First-principles data

tetragonal La2YGaC [P4/mmm]
functional: r2SCAN meta-GGA
shortest Y–C distance: 2.45 Å
shortest La–C distance: 2.60 Å
shortest La–Ga distance: 3.57 Å

monoclinic Cs2CeHo2S6 [C2/m]
functional: r2SCAN+rVV10
shortest Ce–S distance: 2.73 Å
shortest Ho–S distance: 2.73 Å
shortest Cs–S distance: 3.49 Å

tetragonal Rb4Cu3Br10 [I4/mmm]
functional: r2SCAN+rVV10
shortest Cu–Br distance: 2.54 Å
shortest Rb–Br distance: 3.40 Å

AcFeCoB2 [I-4m2]
functional: r2SCAN meta-GGA
shortest Co–B distance: 1.99 Å
shortest Fe–B distance: 1.99 Å
shortest Ac–Fe distance: 3.21 Å

Ti3Rh2IrGa3 [P-62m]
functional: r2SCAN meta-GGA
shortest Ti–Rh distance: 2.57 Å
shortest Ti–Ir distance: 2.63 Å
shortest Ir–Ga distance: 2.69 Å

trigonal BaNiCo2Cl8 [P-3]
functional: r2SCAN+U
shortest Co–Cl distance: 2.27 Å
shortest Ni–Cl distance: 2.40 Å
shortest Ba–Cl distance: 3.41 Å

rhombohedral RbNa2BiI6 [R3]
functional: r2SCAN+rVV10
shortest Bi–I distance: 3.07 Å
shortest Na–I distance: 3.15 Å
shortest Rb–I distance: 3.52 Å

Ca4Au3Ge [I4/mmm]
functional: r2SCAN meta-GGA
shortest Ca–Au distance: 3.11 Å
shortest Ca–Ge distance: 3.11 Å

monoclinic CaAcAl3O7 [P21]
functional: r2SCAN meta-GGA
shortest Al–O distance: 1.73 Å
shortest Ca–O distance: 2.38 Å
shortest Ac–O distance: 2.55 Å

CaY2Sc [R3m]
functional: r2SCAN meta-GGA
shortest Y–Sc distance: 3.41 Å
NN Ca–Ca separation: 3.58 Å

orthorhombic SrSnTeSe [Pmm2]
functional: r2SCAN+rVV10
shortest Sn–Se distance: 2.85 Å
shortest Sr–Se distance: 3.16 Å
shortest Sn–Te distance: 3.17 Å

Li3Ce3PuSe8 [R-3m]
functional: r2SCAN+rVV10
shortest Li–Se distance: 2.87 Å
shortest Pu–Se distance: 2.87 Å
shortest Ce–Se distance: 2.94 Å